compound  symmetry  theory  remark  result
LiPdI₄O₁₂  P1̄  r2SCAN+rVV10  -  principal component of the electric field gradient at the lithium site 0.067 ×10²¹ V/m²; (Vxx − Vyy)/Vzz at the Li site 0.48; Li NQCC (absolute value) 0.065 MHz; position of the highest-frequency peak in the lithium NQR spectrum 0.034 MHz
AlGaRhCo  F4̄3m  r2SCAN meta-GGA  -  ε2 at 3 eV excluding the intraband (Drude) term 9.8; ε2 at 5 eV excluding the intraband (Drude) term 6.5
ZnIrSr₂  R3m  r2SCAN+rVV10  -  N(EF) 0.83 per eV per atom
Cs2RbCeF6  P21/c  r2SCAN+U shifted to the HSE06 gap  -  refractive index extrapolated to infinite wavelength 1.47; electronic dielectric constant 2.15; real refractive index (589 nm) 1.48; long-wavelength Δn 0.003; optical birefringence at 589 nm 0.003; Abbe number Vd 77
Nb₃MnS₆  P6₃22  r2SCAN meta-GGA  -  bulk elastic modulus 75 GPa
CsCaI2Br  P4/mmm  r2SCAN+rVV10  -  electron effective mass in the ab plane 0.42 m0; electron effective mass along [001] 2.7 m0
BaMoP₂O₈  P3̄  r2SCAN+U  -  effective density of states in the valence band at 300 K 3.6e+20 per cm³; splitting between the top valence band and the next same-spin band 0.15 eV; absolute energy difference between the majority- and minority-spin VBMs 1.29 eV
Ba2YCr3O7  Pmmm  r2SCAN+U shifted to the HSE06 gap  -  computed absorption onset relative to the band gap 0.41 eV; direct optical absorption onset E_onset at 10 μm⁻¹ 2.01 eV; limiting efficiency of a 0.5-micrometre-thick solar cell based on the direct absorption spectrum 18.2 %
Ce₂SiO₄Te  Pbcm  r2SCAN+U  -  elastic stiffness constant C11 212 GPa; elastic stiffness constant C12 88.7 GPa; elastic stiffness constant C13 66.1 GPa; elastic stiffness constant C22 160 GPa; elastic stiffness constant C23 70.8 GPa; elastic stiffness constant C33 176 GPa
FeMn₂Sr₃O₉  P3̄m1  r2SCAN+U  metallic, and in good metals electrons carry most of the heat  bulk/shear modulus ratio 1.63; P-wave velocity VP 7.51 km s⁻¹; S-wave velocity VS 4.37 km s⁻¹; mean acoustic wave velocity 4.84 km s⁻¹; Debye temperature 640 K; glass limit of κ_lat 1.8 W/(m·K)
C₈H₂₄F₆N₂Tc  R3̄  r2SCAN+rVV10  -  average net Bader charge per N atom -1.05 e; average net Bader charge per H atom 0.10 e; average net Bader charge per Tc atom 2.40 e; average net Bader charge per C atom 0.21 e; average net Bader charge per F atom -0.71 e
Hf₂MnSrN₄  Cmcm  r2SCAN meta-GGA  -  computed energy gap including spin-orbit interaction 0.00 eV
LaY2Ni4In2  C2/m  r2SCAN meta-GGA  -  ρλ figure of merit along the worst transport axis 28.3 ×10⁻¹⁶ Ω m²
Y4TiO4Se4  C2/m  r2SCAN shifted to the HSE06 gap  -  computed absorption onset relative to the band gap 0.12 eV; direct optical absorption onset E_onset at 10 μm⁻¹ 1.54 eV; limiting efficiency of a 0.5-micrometre-thick solar cell based on the direct absorption spectrum 29.2 %
InZn₂Sb₂  I4/mmm  r2SCAN+rVV10  -  average net Bader charge per Zn atom 0.22 e; average net Bader charge per In atom 0.47 e; average net Bader charge per Sb atom -0.45 e
Al₈Co₄Sr  I4/mmm  r2SCAN meta-GGA  -  Sr 4d PDOS at EF (states/eV/Sr atom) 0.32; Co 3d PDOS at EF (states/eV/Co atom) 0.78; Al 3p PDOS at EF (states/eV/Al atom) 0.19